Computed values

1. Ba4Fe3O10 (Cmce): HSE calculated smallest direct gap 1.01 eV